Computed values

Crystal & Space group & Case & Theory & Remark & net magnetization [μB per atom] & experiment \\
\hline
CrAl3 & I4/mmm & - & HSE06 & not the ground state & 0.70 & - \\
MnAl2 & P4/mmm & spin-parallel state & LDA & doubtful & 0.18 & - \\
FeCo6Pd & Pmm2 & - & r²SCAN & - & 1.72 & - \\
MnPdPt2Ni2 & P2/m & - & PBEsol & - & 0.00 & - \\
MnScSb2 & P-3m1 & - & SCAN & - & 1.01 & - \\
WCrNi6 & Pmm2 & +2% uniaxial strain along [010] & PBEsol & - & 0.00 & - \\
Co4PdPt3 & P-6m2 & lattice fixed to that of Co4Ni3Pd & PBEsol+SOC & - & 1.01 & - \\
CuF2 & Cmce & - & rVV10 & not the ground state & 0.33 & - \\
CrRhPtPd & P4mm & - & HSE06 & - & 0.00 & - \\
fcc cobalt metal & - & spin-parallel state & TM & - & 1.71 & Co (fcc, Fm-3m): saturation moment per atom = 1.7 μB (bulk phase value) \\
MgNbCo2 & Fm-3m & - & r2SCAN+SOC & - & 0.26 & - \\
Fe3B2 & P4/mbm & pressurized to 6 GPa & r2SCAN-L & - & 1.17 & - \\
VRuCoNi & Pmmm & - & r²SCAN & doubtful & 0.37 & - \\
CrNi2Ga & Pm-3m & - & r²SCAN & not the ground state & 0.86 & - \\
Rh2CoBi & I4/mmm & ↑↑↓ & PBEsol & - & 0.17 & - \\
Li4CoSn2S7 & C2 & - & optB86b-vdW & - & 0.21 & - \\
RuNi6Cu & P4/mmm & - & PBEsol+SOC & - & 0.17 & - \\
Ta5VPtSb & Pmm2 & - & r2SCAN+rVV10 & - & 0.26 & - \\
PuIn2 & Cmmm & +2.25% biaxial strain in the (100) plane & TASK & not the ground state & 0.00 & - \\
D88 Mn5Ge3 & - & - & r²SCAN & - & 1.81 & saturation moment per atom = 1.56 μB (hexagonal Mn5Si3 (D8_8) type, earlier measurement) \\
Ti3Au2In & P4/mmm & pressurized to 4 GPa & r2SCAN-L & doubtful & 0.41 & - \\
Fe13Ge3 & Pm-3m & -0.75% (001) biaxial strain & PBEsol & - & 1.53 & - \\
TiCo4Pt & F-43m & -1% (111) biaxial strain & LDA & - & 0.76 & - \\
C4H12Br4FeAs & F-43m & - & rVV10 & - & 0.23 & - \\